Calculated properties

r²SCAN on HSE06 geometries gives V(Ga)-In(Ga) in wurtzite GaN (charge -2, spin 1/2, about Cs symmetry, nucleus: Ga with 4 N at 1.85 to 1.99 Å, 3.84 Å from the atom with the most spin, mean of 2 alike) a nuclear quadrupole coupling constant (NQCC) of gallium-69 of -29.9 MHz and a net unpaired spin inside the atomic Voronoi polyhedron of -0.001 electrons.
DD-PBE0 on HSE06 geometries gives Fe on Ga's site next to Sn on Ga's site in beta-Ga2O3 in C2/m (charge +1, spin 5/2, on the Ga site with 6 O at a mean 2.00 Å and the Ga site with 6 O at a mean 2.00 Å, about C1 symmetry, nucleus: Ga with 4 O at 1.83 to 1.86 Å, 3.26 Å from the atom with the most spin) a nuclear quadrupole coupling constant (NQCC) of gallium-69 of 14.3 MHz and a net unpaired spin inside the atomic Voronoi polyhedron of 0.005 electrons.
r²SCAN on HSE06 geometries predicts that Ge(Zr)-Ga(Zr) in m-ZrO₂ (charge 0, spin 1/2, about C1 symmetry, nucleus: Ga with 4 O at 1.89 to 1.94 Å, part of the defect, 2.46 Å from the atom with the most spin) (remark: a lower, rearranged state exists) has a nuclear quadrupole coupling constant (NQCC) of gallium-69 of 32.0 MHz and a net unpaired spin inside the atomic Voronoi polyhedron of -0.009 electrons.